Simulation summary

With vdW-DF3-opt2, we obtain for the Nb-W-Mo compound NbWMo$_2$ (Immm) a density of states within about 0.2 eV of the Fermi energy of 0.465 states/eV per atom and a ⟨v$_F$⟩ of 7.529 10⁵ m/s.